DFT results

| formula | system | functional | remark | (+2/0) charge transition level above the VBM of amorphous La<sub>2</sub>O<sub>3</sub> [eV] |
|---|---|---|---|---|
| near-interface oxygen vacancy in a-La<sub>2</sub>O<sub>3</sub>/a-SiO<sub>2</sub> | site in the amorphous La<sub>2</sub>O<sub>3</sub> film, 1.5 Å off interface 2, CN = 4 (La) | HSE06 hybrid DFT | one site in one model; a metastable level; a lower electronic state wasn't relaxed; a nearby site is lower; a lower state of another sort isn't counted; not converged with the cell's size; a lower structure may be missing; this method missed its lab check | 3.55 |